[transition-state theory on optB88-vdW//r2SCAN+rVV10] a-Si3N4 with 4.3 NH2/nm² and 4.3 NH/nm², reaction N-H* + HfCp(NMe2)3 → N-Hf(C5H5)(NMe2)2* + HNMe2 (HfCp(NMe2)3 = (cyclopentadienyl)tris(dimethylamido)hafnium) at a full inhibitor layer of acetylacetone (enol) (bound by Hacac + NH2* → C5H7O2* + NH3; 3.4 per nm²), less one molecule per cell,, at a gas pressure of 10 Pa, in a 1.16 nm² simulation cell (remark: not checked against measurements; from a constrained structure, not a true saddle; its edge-sharing tetrahedra may be unusually reactive; one patch of a glass that a learned potential made; the slab has a lower form; with estimated vibrations): Arrhenius activation energy of the reaction from the adsorbed state (250 °C) = 2.18 eV, log10 of the rate constant of the reaction from the adsorbed state in s⁻¹ (250 °C) = -10.0, log10 of the reaction probability per collision (250 °C) = -19.0
[r2SCAN molecular dynamics] pristine Mo(110), one impact of a neutral 5 eV Cl atom, impact along the surface normal, target point offset 0.1 Å from the highest Mo, initial lateral distances 0.10 Å to top Mo and 1.47 Å to subsurface Mo (2.1 Å deep), substrate temperature 0 K, depths referenced to the highest host atom, positive inward (remark: one trajectory, not a mean): kinetic energy of the slab (at 69.9 fs) = 1.91 eV, kinetic energy of the slab (at 89.8 fs) = 1.79 eV, kinetic energy of the slab (at 133.4 fs) = 1.81 eV
[ωB97M-V//ωB97X-D3(BJ)] gaseous CHClI⁺, cation of: chloroiodomethyl radical: ground-state spin multiplicity = 1
[r2SCAN+rVV10] unsupported (111) nanosheet comprising 5 cationic layers of m-HfO2 (P21/c), no adsorbates (remark: not checked against measurements): mean cation Bader charge in cation layer 1 (counted from the surface, mean of both faces) = 2.62 e, mean cation Bader charge in cation layer 2 (counted from the surface, mean of both faces) = 2.65 e, mean cation Bader charge in cation layer 3 (counted from the surface, mean of both faces) = 2.65 e
[r2SCAN ΔSCF] reduced-density amorphous InGaZnO4 (ρ = 4.75 g cm⁻³), In atom (neighbours O at 2.00, 2.06, 2.09 and 2.13 Å; nearest metal In at 3.26 Å; 2.4 Å from the defect) at an O vacancy (charge +2; the missing O was bonded to 3 In and 1 Ga; nearest metals In at 2.4 Å, In at 2.6 Å, Ga at 2.7 Å, In at 3.0 Å and Zn at 3.6 Å) (remark: not checked against measurements; a learned potential made the glass; the structure isn't a minimum in HSE06; includes a lasting rearrangement of the glass; without the cell's charged background, about 0.2 eV higher per unit of positive charge): core-level In 3d binding-energy shift (relative to its element's mean in the defect-free film) = 0.57 eV
[scalar-relativistic LDA] titanium–chromium neutral-atom pair in isolation, head-on impact, CM-frame energies, lowest electronic state obtained (remark: not checked against measurements): distance of closest approach (at 1 eV) = 1.363 Å, distance of closest approach (at 3 eV) = 1.319 Å, distance of closest approach (at 10 eV) = 1.221 Å, distance of closest approach (at 30 eV) = 1.076 Å, distance of closest approach (at 100 eV) = 0.873 Å, distance of closest approach (at 300 eV) = 0.687 Å
[DFT (LDA)] polar orthorhombic (Pca21) HfO2 with In on 12.5% of the cation sites and Ta on 12.5% of the cation sites, stress-free, one quasi-random Hf24In4Ta4O64 cell (remark: not checked against measurements): theoretical band gap (counting any defect levels) = 3.62 eV
[r2SCAN on r2SCAN+rVV10 geometries] AlN(0001) surface with 3/4 of the topmost Al atoms terminated by NH2 and the remaining 1/4 by NH3, Cl atom (in Cl5Si2; bonded to Si; one of 5 alike) of reacted Si2Cl6 (split into Cl5H2NSi2 (with NH2 from the slab, with no bond to the surface) and Cl (on Al)), at a coverage of 1.00/nm² (remark: the slab has an unscreened polarization field; other products may be lower): Bader charge of Cl (ground state) = -0.73 e, Bader charge of Cl (with the core hole, counting its charge) = 0.03 e, adsorbate's gain of Bader electrons with the core hole (which overstates the charge transfer) = 0.11, range of the initial-state Cl 2p3/2 shifts over the like atoms (highest less lowest) = 0.40 eV
[r2SCAN+rVV10//rev-vdW-DF2] the reaction SiCl2(CH3)2* → SiCl2CH3* + CH3* on W(110) (remark: not checked against measurements): reaction energy (each species adsorbed separately) = -1.79 eV
[LAK] TaH2 (space group Fm-3m), r2SCAN structure: mean Fermi velocity = 6.27 ×10⁵ m/s
[HSE06 on r2SCAN geometries] amorphous oxide of Ga and Zn in the atomic ratio 1:2, Ga atom (with a share of the trapped electrons; neighbours O at 1.88, 1.90 and 1.97 Å; nearest metal Zn at 2.39 Å; 3.44 Å from the defect) at an O vacancy holding one H (charge -1; as H on metal; the missing O was bonded to 2 Ga and 2 Zn; nearest metals Ga at 1.8 Å, Zn at 2.6 Å, Zn at 2.8 Å, Zn at 3.3 Å and Zn at 3.4 Å) (remark: such values missed their lab check; a learned potential made the glass; metals trap two of the electrons, and in HSE06 such forms are almost never as stable as charge +1; includes a lasting rearrangement of the glass): quadrupole coupling C_Q of ⁷¹Ga = -25.6 MHz, field-gradient asymmetry η = 0.61
[rev-vdW-DF2//r2SCAN+rVV10] pristine Rh(111) surface, reaction TiCl4 → TiCl3* + Cl* (dissociative adsorption), 0.99 nm² surface cell (remark: not checked against measurements; its electronic state is in doubt; r2SCAN+rVV10's magnetism here may be an artefact): adsorption energy before reaction (negative if bound) = -2.34 eV, reaction energy (from the separated reactants to the product) = -2.43 eV
[HSE06-D3(BJ)//r2SCAN+rVV10] clean Si(001)-(2×1), reaction SiHCl3(g) → SiCl3* + H* (dissociative adsorption) at neighbouring atoms of two dimers in one row (bare Ge and bare Ge), 2.36 nm² surface cell (remark: not checked against measurements; a state with two lone dangling bonds may have a lower, spin-polarized form): reaction energy (from the separated reactants to the product) = -1.88 eV
[DFT (r2SCAN)] B-doped wurtzite Al0.75Sc0.25N with B on 8.33% of cation sites, (0001) film, equibiaxial strain 0%, one SQS realization, cell contents Al32Sc12B4N48 (remark: not checked against measurements): lattice constant a = 3.210 Å, lattice constant c = 4.969 Å
[a collision-limit estimate on CCSD(T)//PBE0-D3(BJ)] gas-phase reaction Cr(CO)5(PEt3) → Cr(CO)5 + PEt3 (remark: not checked against measurements; the program warned about an electronic state): log10 of an upper bound on the high-pressure rate constant in s⁻¹ (200 °C) = -4.6, log10 of an upper bound on the high-pressure rate constant in s⁻¹ (300 °C) = -0.3, log10 of an upper bound on the high-pressure rate constant in s⁻¹ (400 °C) = 2.7
[r2SCAN on PBEsol geometries] Ru (space group P63/mmc), Pd on Ru's site at the prismatic ⟨a⟩ edge dislocation, Burgers vector 1/3⟨11-20⟩, line along [0001], glide plane (1-100), one defect per 8.5 Å of line (remark: this method missed its lab check in other metals): binding energy to the dislocation (positive if they attract) = 0.90 eV
[r2SCAN+rVV10] free-standing h-BN monolayer with one B vacancy and one Ir adatom, at 4% biaxial tensile strain (remark: this method missed its lab check): binding energy (at its deepest site, against the free atom, positive if bound) = 9.40 eV, energy relative to the free atom (at the transition state for passing through) = -8.28 eV, energy relative to bulk Ir (at its deepest site) = -1.82 eV, energy relative to bulk Ir (at the transition state for passing through) = -0.69 eV, energy relative to an adatom on the pristine sheet (at its deepest site) = -8.08 eV, energy relative to an adatom on the pristine sheet (at the transition state for passing through) = -6.96 eV
[rev-vdW-DF2 with HSE06 band edges] alpha-GeSe (space group Pnma), interstitial F, Δμi = 0 for all elements, relative to the elemental phases (remark: a lower state may be missing; not checked against measurements): formation energy with Fermi level in mid gap = -2.16 eV, most stable charge with Fermi level in mid gap = 1 e
[transition-state theory on r2SCAN+rVV10] methylated amorphous SiO2 (a model of SiOCH), with 2.8 Si-CH3 and 1.4 OH per nm², carrying the product of C-H* + RuO4 → C-(RuO4·H)*, H2 adsorbed, at a gas pressure of 10 Pa, in a 1.45 nm² simulation cell (remark: not checked against measurements; one patch of a glass that a learned potential made; the slab may have a lower form): log10 of the equilibrium fractional coverage by the intact molecule, ignoring reactions (250 °C) = -8.1
[rev-vdW-DF2] clean copper (111) surface, ordered monolayer of the thiol C6HF5S (R-SH → RS* + ½ H2, R = pentafluorophenyl), Γ = 3.04 molecules nm⁻², 1/cell (remark: without the metal adatoms that real thiolates bind): mean number of bonds to the surface = 3 per molecule, mean bond length from the molecule's S to the surface's Cu = 2.49 Å
[DFT (LDA)] ZrO2 in the monoclinic P21/c phase, Nb substituting on 12.5% of cation sites and N on 6.25% of anion sites, zero stress, one Zr28Nb4O60N4 special quasirandom structure (SQS) (remark: not checked against measurements): mean optical permittivity = 5.79
[transition-state theory on r2SCAN+rVV10] pristine TiN(100), (2,4-dimethylpentadienyl)(ethylcyclopentadienyl)ruthenium adsorbed on a full inhibitor layer of butanethiol (bound by BuSH → C4H9S* + ½ H2; 5.6 per nm²), at a gas pressure of 10 Pa, in a 1.78 nm² simulation cell (remark: not checked against measurements; the reference layer relaxed to a lower form; with estimated vibrations): log10 of the equilibrium fractional coverage by the intact molecule, ignoring reactions (250 °C) = -11.4
[r2SCAN + a Boltzmann size-effect model] Zr-Au compound ZrAu3 (space group Pmmn), (101)-oriented top face, current lying in the (101) plane and normal to [010], single-crystalline, specularity p = 0, a axis shorter than b (remark: not checked against measurements; its bulk resistivity comes from a calculation that missed its lab check): thin-film resistivity at 295 K (5 nm thick) = 58.7 μΩ cm, thin-film resistivity at 295 K (10 nm thick) = 47.6 μΩ cm, thin-film resistivity at 295 K (20 nm thick) = 42.2 μΩ cm
[HSE06 on r2SCAN geometries] one excess Ru atom in hydrogenated a-Si with 10% H, charge state +1, EF at midgap, averaged over the lowest-energy site of each cell (remark: not checked against measurements; a learned potential made the glass; an electronic state is unsure; charge or spin leaves the guest in some cells; the glass settled further in some cells): solution energy (against a free Ru atom) = -5.66 eV
[ωB97M-V//ωB97X-D3(BJ)] the gas-phase ion-pair formation e⁻ + ZrCl2(OEt) → ZrCl(OEt)⁺ + Cl⁻ + e⁻ (remark: not checked against measurements): thermochemical threshold energy at 0 K = 8.16 eV
[HSE06 (partly with r2SCAN force constants) + T-matrix and Boltzmann transport] zincblende AlAs, Sb atom occupying an Al lattice site, neutral defects at 1e20 cm⁻³ (remark: the same calculation in r2SCAN missed its lab check; from a small supercell, whose images affect the defect strongly; the force constants are rough): mean phonon-defect scattering rate (0.5 THz) = 0.40 ns⁻¹, mean phonon-defect scattering rate (1 THz) = 20 ns⁻¹, mean phonon-defect scattering rate (1.5 THz) = 280 ns⁻¹, mean phonon-defect scattering rate (2 THz) = 95 ns⁻¹, mean phonon-defect scattering rate (3 THz) = 79 ns⁻¹, mean phonon-defect scattering rate (4 THz) = 65 ns⁻¹
[r2SCAN+rVV10] B- and P-doped silica glass with B:P:Si = 3:2:14 (simulated as Si28B6P4O75), one NO molecule, lowest-energy solute site in one amorphous cell, centred 3.1 Å from the nearest atom of the solute-free host, minimum solute–host separation r(N–O) = 2.92 Å (remark: not checked against measurements; the glass is a bond-switching model; the search can miss sites where the gas takes an electron or reacts): solution energy (from the free gas, negative if bound) = -0.36 eV, zero-point correction to the solution energy = 0.02 eV
[DFT (LDA)] Zr-doped rutile TiO2 (1 Zr replacing Ti in 8 formula units), pseudomorphic (110) layer, biaxial strain ε∥ = +2%, sp. gr. Cm (remark: not checked against measurements; for one orientation of the dopants; its symmetry isn't settled): strain energy relative to the stress-free cell = 32.4 meV per formula unit, mean in-plane stress (positive if tensile) = 7.6 GPa
[HISS] bixbyite In2O3 (space group Ia-3), P atom occupying an O lattice site, total spin moment of 1 μB in the +4 charge state and 0 μB in the +3 charge state (remark: it has rearranged away from the named sites; one charge is never the lowest (negative U); such values missed their lab check): relaxation energy (charge +4, from the geometry of charge +3) = 1.28 eV, relaxation energy (charge +3, from the geometry of charge +4) = 1.00 eV
[r2SCAN+rVV10] Ge-doped rutile TiO2 (1 Ge replacing Ti in 8 formula units), C2/m phase, (110) film, biaxial strain of -2% (remark: not checked against measurements; for one orientation of the dopants): effective coordination number of Ge = 6, largest displacement of Ge from its ideal site = 0.00 Å, largest displacement of O from its ideal site = 0.06 Å
[scalar-relativistic r2SCAN] argon–bismuth neutral-atom pair in isolation, lowest electronic state found, unrestricted calculation: net number of unpaired spins (3.5 Å apart) = 3, net number of unpaired spins (3.75 Å apart) = 3
[rev-vdW-DF2] CH3C(CH3)NCCHN(ads) → CH3C(CH2)NCCHN(ads) + H(ads) on CoSi(100) with mixed Co/Si termination (remark: not checked against measurements): reaction energy (each species adsorbed separately) = 0.11 eV